the reaction SiClOC(CH3)(CHC(CH3)(O))* → acac* + SiCl* on Sc/Si-terminated ScSi(010) (axes c < a < b) (acac: acetylacetonate) was studied in harmonic transition-state theory on rev-vdW-DF2 (remark: this method missed its lab check on barriers; the program warned about an electronic state; the path may rise further; only an estimate, as no saddle converged; further bonds break past the saddle), where its log10 of the forward rate constant in s⁻¹ (200 °C) equals 12.4, its log10 of the forward rate constant in s⁻¹ (300 °C) equals 12.4 and its log10 of the forward rate constant in s⁻¹ (400 °C) equals 12.4.